First-principles data

1. ZnInPS (space group Pmn2₁, no. 31): HSE06 ΔH_f -0.61 eV/atom
2. GaGeS₃ (space group R-3, no. 148): r²SCAN+rVV10 ΔH_f -0.50 eV/atom